Crystal; Space group; Theory; Result
YZrRu; P-62m, No. 189; r²SCAN; "unscreened Drude ħω_p 2.42 eV; smallest principal value of unscreened ħω_p 2.20 eV; energy of the lowest plasmon mode 9.13 eV; solar absorptance of an opaque sample 43 %; T_vis of a 10 nm film 19 %; bandwidth of hyperbolic dispersion 0.00 eV"
Ta5WMn4; P4/mmm; r²SCAN; "unscreened Drude ħω_p 4.42 eV; smallest principal value of unscreened ħω_p 3.62 eV; energy of the lowest plasmon mode 22.78 eV; solar absorptance of an opaque sample 42 %; T_vis of a 10 nm film 13 %; bandwidth of hyperbolic dispersion 0.00 eV"
Cu2AuInS4; I-42m, No. 121; r²SCAN; "unscreened Drude ħω_p 3.34 eV; smallest principal value of unscreened ħω_p 3.09 eV; energy of the lowest plasmon mode 1.86 eV; transparency bandwidth above the plasmon resonance 0.63 eV; solar absorptance of an opaque sample 55 %; T_vis of a 10 nm film 91 %"
ScIr2Sn2; Pmmn; r²SCAN; "unscreened Drude ħω_p 3.82 eV; smallest principal value of unscreened ħω_p 2.77 eV; energy of the lowest plasmon mode 14.38 eV; solar absorptance of an opaque sample 50 %; T_vis of a 10 nm film 27 %; bandwidth of hyperbolic dispersion 0.00 eV"
YZrCu4Si4; P4/mmm, No. 123; r²SCAN; "unscreened Drude ħω_p 4.13 eV; energy of the lowest plasmon mode 17.11 eV; plasmonic FOM (−Re ε/Im ε) at 633 nm 0.00; solar absorptance of an opaque sample 43 %; T_vis of a 10 nm film 22 %; bandwidth of hyperbolic dispersion 0.00 eV"
Nb2Pt9Ga; P4/mmm, No. 123; r²SCAN; "unscreened Drude ħω_p 2.43 eV; smallest principal value of unscreened ħω_p 1.83 eV; energy of the lowest plasmon mode 13.16 eV; solar absorptance of an opaque sample 41 %; T_vis of a 10 nm film 12 %; bandwidth of hyperbolic dispersion 0.00 eV"
Sr2RhPt3Sn4; P-4m2, No. 115; r²SCAN; "unscreened Drude ħω_p 4.25 eV; smallest principal value of unscreened ħω_p 2.57 eV; energy of the lowest plasmon mode 12.28 eV; plasmonic FOM (−Re ε/Im ε) at 633 nm 0.71; solar absorptance of an opaque sample 37 %; T_vis of a 10 nm film 37 %"
CoPd3Te8; C2/m, No. 12; r²SCAN+rVV10; "unscreened Drude ħω_p 3.71 eV; smallest principal value of unscreened ħω_p 3.09 eV; energy of the lowest plasmon mode 18.11 eV; plasmonic FOM (−Re ε/Im ε) at 633 nm 0.55; solar absorptance of an opaque sample 32 %; T_vis of a 10 nm film 21 %"
Ti3Ru2Zn; P4/mmm, No. 123; r²SCAN; "unscreened Drude ħω_p 2.79 eV; smallest principal value of unscreened ħω_p 2.70 eV; energy of the lowest plasmon mode 13.85 eV; solar absorptance of an opaque sample 43 %; T_vis of a 10 nm film 17 %; bandwidth of hyperbolic dispersion 0.00 eV"
MgTaNi2; P4/mmm, No. 123; r²SCAN; "unscreened Drude ħω_p 5.44 eV; smallest principal value of unscreened ħω_p 4.55 eV; energy of the lowest plasmon mode 13.71 eV; plasmonic FOM (−Re ε/Im ε) at 633 nm 0.42; solar absorptance of an opaque sample 38 %; T_vis of a 10 nm film 33 %"
CaAgGa6; P4/mmm; r²SCAN; "unscreened Drude ħω_p 5.57 eV; smallest principal value of unscreened ħω_p 3.71 eV; energy of the lowest plasmon mode 13.04 eV; plasmonic FOM (−Re ε/Im ε) at 633 nm 0.28; solar absorptance of an opaque sample 32 %; T_vis of a 10 nm film 20 %"
LaFe4B; P6/mmm, No. 191; r²SCAN; "unscreened Drude ħω_p 2.96 eV; smallest principal value of unscreened ħω_p 2.55 eV; energy of the lowest plasmon mode 9.01 eV; solar absorptance of an opaque sample 42 %; T_vis of a 10 nm film 20 %; bandwidth of hyperbolic dispersion 0.00 eV"
Ag3S2Br2; C2/m; r²SCAN; "unscreened Drude ħω_p 2.12 eV; smallest principal value of unscreened ħω_p 1.39 eV; energy of the lowest plasmon mode 1.78 eV; transparency bandwidth above the plasmon resonance 0.00 eV; solar absorptance of an opaque sample 75 %; T_vis of a 10 nm film 88 %"
Y5HfP6; C2/m, No. 12; r²SCAN; "unscreened Drude ħω_p 3.44 eV; smallest principal value of unscreened ħω_p 3.33 eV; energy of the lowest plasmon mode 0.96 eV; transparency bandwidth above the plasmon resonance 0.18 eV; solar absorptance of an opaque sample 62 %; T_vis of a 10 nm film 37 %"
Y5RhPd4; P4/mmm, No. 123; r²SCAN; "unscreened Drude ħω_p 5.59 eV; smallest principal value of unscreened ħω_p 4.77 eV; energy of the lowest plasmon mode 11.14 eV; plasmonic FOM (−Re ε/Im ε) at 633 nm 0.62; solar absorptance of an opaque sample 39 %; T_vis of a 10 nm film 47 %"
TaNi4Zn5; P4/mmm; r²SCAN; "unscreened Drude ħω_p 4.51 eV; smallest principal value of unscreened ħω_p 3.97 eV; energy of the lowest plasmon mode 15.76 eV; plasmonic FOM (−Re ε/Im ε) at 633 nm 0.49; solar absorptance of an opaque sample 37 %; T_vis of a 10 nm film 34 %"
La2MgSb4; P-4m2, No. 115; r²SCAN+rVV10; "unscreened Drude ħω_p 3.65 eV; smallest principal value of unscreened ħω_p 0.57 eV; energy of the lowest plasmon mode 13.84 eV; solar absorptance of an opaque sample 52 %; T_vis of a 10 nm film 36 %; bandwidth of hyperbolic dispersion 0.94 eV"
K2TlTe2; Ibam, No. 72; r²SCAN+rVV10; "unscreened Drude ħω_p 1.22 eV; smallest principal value of unscreened ħω_p 0.62 eV; energy of the lowest plasmon mode 0.83 eV; transparency bandwidth above the plasmon resonance 0.41 eV; solar absorptance of an opaque sample 75 %; T_vis of a 10 nm film 70 %"
Ir4Zn5; I4/mmm, No. 139; r²SCAN; "unscreened Drude ħω_p 5.18 eV; smallest principal value of unscreened ħω_p 5.02 eV; energy of the lowest plasmon mode 15.47 eV; solar absorptance of an opaque sample 41 %; T_vis of a 10 nm film 21 %; bandwidth of hyperbolic dispersion 0.00 eV"
Th2Cd3Pb3; Pmmm; r²SCAN; "unscreened Drude ħω_p 5.03 eV; smallest principal value of unscreened ħω_p 4.87 eV; energy of the lowest plasmon mode 12.55 eV; plasmonic FOM (−Re ε/Im ε) at 633 nm 0.51; solar absorptance of an opaque sample 31 %; T_vis of a 10 nm film 27 %"
Sc3Zr2NbN6; C2/m, No. 12; r²SCAN; "unscreened Drude ħω_p 5.24 eV; smallest principal value of unscreened ħω_p 4.52 eV; energy of the lowest plasmon mode 14.58 eV; plasmonic FOM (−Re ε/Im ε) at 633 nm 2.0; solar absorptance of an opaque sample 35 %; T_vis of a 10 nm film 71 %"
Rb3Pa2H2O5; I4/mmm, No. 139; r²SCAN; "unscreened Drude ħω_p 0.27 eV; smallest principal value of unscreened ħω_p 0.03 eV; threshold photon energy ħω_ib for interband absorption 4.74 eV; solar absorptance of an opaque sample 90 %; T_vis of a 10 nm film 97 %; bandwidth of hyperbolic dispersion 0.00 eV"
La6Ru2Au; C2/m, No. 12; r²SCAN; "unscreened Drude ħω_p 3.03 eV; smallest principal value of unscreened ħω_p 2.88 eV; energy of the lowest plasmon mode 11.18 eV; plasmonic FOM (−Re ε/Im ε) at 633 nm 0.07; solar absorptance of an opaque sample 40 %; T_vis of a 10 nm film 21 %"
Ba3YSb2O9; P-3m1, No. 164; r²SCAN; "unscreened Drude ħω_p 2.12 eV; smallest principal value of unscreened ħω_p 0.54 eV; energy of the lowest plasmon mode 1.21 eV; threshold photon energy ħω_ib for interband absorption 1.93 eV; transparency bandwidth above the plasmon resonance 0.73 eV; solar absorptance of an opaque sample 80 %"
Ag8ZnAl2; C2/m, No. 12; r²SCAN; "unscreened Drude ħω_p 7.14 eV; smallest principal value of unscreened ħω_p 6.69 eV; plasmonic FOM (−Re ε/Im ε) at 633 nm 1.7; solar absorptance of an opaque sample 20 %; T_vis of a 10 nm film 35 %; bandwidth of hyperbolic dispersion 0.00 eV"
La5RhS4; I4/mmm, No. 139; r²SCAN+rVV10; "unscreened Drude ħω_p 3.41 eV; smallest principal value of unscreened ħω_p 2.48 eV; energy of the lowest plasmon mode 11.62 eV; plasmonic FOM (−Re ε/Im ε) at 633 nm 0.35; solar absorptance of an opaque sample 49 %; T_vis of a 10 nm film 67 %"
MgPt4ZnGa2; R-3m, No. 166; r²SCAN; "unscreened Drude ħω_p 6.99 eV; smallest principal value of unscreened ħω_p 5.94 eV; energy of the lowest plasmon mode 18.19 eV; plasmonic FOM (−Re ε/Im ε) at 633 nm 0.86; solar absorptance of an opaque sample 31 %; T_vis of a 10 nm film 46 %"
Mo3Cr; Cmmm; r²SCAN; "unscreened Drude ħω_p 5.18 eV; smallest principal value of unscreened ħω_p 4.44 eV; energy of the lowest plasmon mode 11.02 eV; plasmonic FOM (−Re ε/Im ε) at 633 nm 0.01; solar absorptance of an opaque sample 35 %; T_vis of a 10 nm film 14 %"
YNiZnGe2; I-4m2, No. 119; r²SCAN; "unscreened Drude ħω_p 4.11 eV; smallest principal value of unscreened ħω_p 3.56 eV; energy of the lowest plasmon mode 15.81 eV; threshold photon energy ħω_ib for interband absorption 0.49 eV; plasmonic FOM (−Re ε/Im ε) at 633 nm 0.01; solar absorptance of an opaque sample 46 %"
Ba3Au4Zn2In2; P-3m1; r²SCAN; "unscreened Drude ħω_p 3.71 eV; smallest principal value of unscreened ħω_p 2.26 eV; energy of the lowest plasmon mode 7.56 eV; plasmonic FOM (−Re ε/Im ε) at 633 nm 0.51; solar absorptance of an opaque sample 39 %; T_vis of a 10 nm film 36 %"
HfTi2Al; Cmcm, No. 63; r²SCAN; "unscreened Drude ħω_p 1.60 eV; smallest principal value of unscreened ħω_p 1.44 eV; energy of the lowest plasmon mode 16.28 eV; solar absorptance of an opaque sample 42 %; T_vis of a 10 nm film 20 %; bandwidth of hyperbolic dispersion 0.00 eV"
Sr2Zn3GaSn4; P-4m2, No. 115; r²SCAN; "unscreened Drude ħω_p 5.08 eV; smallest principal value of unscreened ħω_p 1.30 eV; energy of the lowest plasmon mode 12.30 eV; solar absorptance of an opaque sample 40 %; T_vis of a 10 nm film 18 %; bandwidth of hyperbolic dispersion 0.79 eV"